First-principles data

Within r2SCAN+SOC, the (100) surface of CaPt2GeSi in P4/nmm (10.6 Å film) is found to have a density of states within about 0.2 eV of the Fermi level of 0.366 states/eV per atom.
Within DFT-PBEsol, the (110) face of Y5Cu4Al in #123 (slab thickness = 9.7 Å) is found to have a surface energy of 1.21 J/m².
Within r2SCAN+rVV10, the (110) surface of CoCu2Al2 in I4mm (8.4 Å film) is found to have a net moment of 0.26 μB per atom.
The (100) face of Zr2Co2Sn in #127 (slab thickness = 7.1 Å) was studied in HSEsol, where its density of states within about 0.2 eV of the Fermi level equals 0.634 states/eV per atom.
Within DFT-r2SCAN, the (010) face of copper(III) oxide (Cu2O3) in #43 (slab thickness = 5.9 Å) is found to have an ionization potential of 6.98 eV.
Within DFT-HSE06, Ta at the In position (TaIn) (6-fold site) in Pt2In3 in #164 (1 out of 18) (remark: doubtful: it includes the strain energy of another functional's geometry) is found to have a substitution energy of 1.12 eV.
Fr3FeF6 in #225 was studied in sX-LDA, where its largest spin moment on one atom equals 4.595 μB.
Within DFT-HSE06, O at the N position (ON) (site 1 of 4) in ordered Hf0.125Zr0.875N in #187 (12.5% O substitution) is found to have a density of states within about 0.4 eV of the Fermi level of 0.222 states/eV per atom.
Si substituting for N (site 2 of 5) in In3Ga2N5 in Cm (1 in 15) was studied in SCAN+rVV10, where its net spin moment of the cell equals 1.058 μB and its largest spin moment on one atom equals 0.206 μB.
The (101) face of PtAu4Cu5 in #123 (slab thickness = 11.0 Å) was studied in SCAN+rVV10 (remark: doubtful), where its density of states within about 0.2 eV of the Fermi level equals 0.393 states/eV per atom.
A neutral missing N atom (VN) (site 3 of 5) in Ga6N5As in #8 (supercell of 24 atoms) was studied in r2SCAN+SOC, where its density of states within about 0.4 eV of the Fermi level equals 0.142 states/eV per atom.
Within DFT-r2SCAN, In substituting for Sn (5-fold site) in CaRhIrSn2 in P4/nmm (25% In) is found to have a density of states within about 0.4 eV of the Fermi level of 0.449 states/eV per atom.
MgZnSeTe in #160 was studied in DFT-HSE06, where its theoretical widest gap near the Fermi level equals 2.468 eV and its theoretical gap between filled and empty levels equals 2.468 eV.
Within DFT-HSE06, Al at the In position (AlIn) (12-fold site) in Sc3Rh2In4 in #174 (1 out of 12) is found to have a substitution energy of -0.38 eV.
Within DFT-HSE06, B substituting for C (site 1 of 3) in CrZrTaC3 in Imm2 (1 in 15) is found to have a density of states within about 0.4 eV of the Fermi level of 0.153 states/eV per atom, a spin polarisation near the Fermi level of 26.79 %, a net spin moment of the cell of 12.98 μB and a largest spin moment on one atom of 2.588 μB.
In substituting for Mo in ZrNbMoN3 in P-3m1 (1 in 8) was studied in DFT-r2SCAN, where its lattice constant a equals 3.011 Å, its lattice constant c equals 16.76 Å, its mean distance from the doped site to its 6 nearest neighbours equals 2.301 Å and its change in volume per atom equals 1.021 %.
WMo8 in #139 was studied in DFT-PBEsol, where its density of states within about 0.2 eV of the Fermi level equals 0.607 states/eV per atom, its shear modulus (Hill average) equals 130.9 GPa, its Young's modulus (Hill average) equals 340.7 GPa, its elastic constant C11 equals 504.9 GPa, its elastic constant C12 equals 172.1 GPa and its elastic constant C13 equals 178.0 GPa.
MnAl3 in Fmmm was studied in DFT-HSE06, where its theoretical band gap equals 0.00 eV. Measurements on MnAl3 (phase not stated) find a band gap of 0 eV (metallic, no gap).
K2PtI3Br in #38 was studied in DFT-PBEsol (remark: doubtful), where its mean electronic relative permittivity equals 3.572 and its long-wavelength refractive index (mean over directions) equals 1.890.
Within DFT-r2SCAN, NbRu2Zn in #71 is found to have a bulk modulus of 235 GPa.
Within HSE12s, Zr6MnIn2 in P-62m is found to have a density of states within about 0.4 eV of the Fermi level of 0.924 states/eV per atom.
Within DFT-PBEsol, TiNbAl in P63/mmc is found to have a density of states within about 0.2 eV of the Fermi level of 0.453 states/eV per atom, a shear modulus (Hill average) of 81.40 GPa, a Young's modulus (Hill average) of 206.3 GPa, an elastic constant C11 of 267.8 GPa, an elastic constant C12 of 110.0 GPa and an elastic constant C13 of 63.96 GPa.
Within DFT-HSE06, the (11-20) surface of La4InGa3 in R-3m (10.6 Å film) (remark: doubtful: the cells may differ in a second way, such as a distortion that only some of them made, so their differences needn't come from the stated change) is found to have a density of states within about 0.2 eV of the Fermi level of 0.524 states/eV per atom.
Bi at the Te position (BiTe) (site 2 of 4) in HfTiSe2Te2 in #156 (1 out of 12) was studied in r2SCAN+D3(BJ), where its substitution energy equals 1.35 eV.
Within DFT-r2SCAN, Nb at the Sn position (NbSn) in hexagonal Ti3Sn (1 out of 6) is found to have a substitution energy of 1.88 eV.
A neutral La-on-Y antisite in LaYGaAl in F-43m (32-atom cell, from the pure elements) was studied in DFT-HSE06 (remark: doubtful: it includes the strain energy of another functional's geometry), where its defect formation energy equals 0.20 eV.
Within HSE12, the (110) face of zinc bromide (ZnBr2) in #122 (slab thickness = 6.1 Å) is found to have an electron affinity of 3.07 eV.
A neutral missing Si atom (VSi) in Sr2RuRhSi2 in #115 (supercell of 24 atoms) was studied in DFT-PBEsol, where its mean outward shift of the defect site's first shell of neighbours equals 0.014 Å and its largest shift of a host atom equals 0.131 Å.
Within vdW-DF-cx, a neutral missing Sr atom (VSr) in SrTcO3 in #74 (supercell size: 30 atoms, reference: pure elements) (remark: doubtful: it includes the strain energy of another functional's geometry) is found to have a defect formation energy of 4.54 eV.
A neutral missing Pt atom (VPt) (site 4 of 5) in NbPt12Al3 in #123 (supercell of 32 atoms) was studied in HISS, where its density of states within about 0.4 eV of the Fermi level equals 0.336 states/eV per atom.
The (11-20) face of Mo4C3 in #160 (slab thickness = 4.5 Å) was studied in DFT-HSE06, where its theoretical band gap equals 0.00 eV.
alpha-triniobium octabromide was studied in HSE06+D3(BJ), where its density of states within about 0.4 eV of the Fermi level equals 0.251 states/eV per atom.